Calculated properties

[r2SCAN+D3(BJ)+SOC] HfTa5Sn2 in P-4m2: heat of formation = -0.10 eV atom⁻¹
[PET-OMat-S (machine-learned potential)] Ag3AuHf2 in P4mm, no. 99: heat of formation = -0.18 eV atom⁻¹
[DFT (r2SCAN)] Sn6AuNi5 in R-3, no. 148: heat of formation = -0.19 eV atom⁻¹
[DFT (LDA)] Ti6GaSi in Pm-3: heat of formation = -0.45 eV atom⁻¹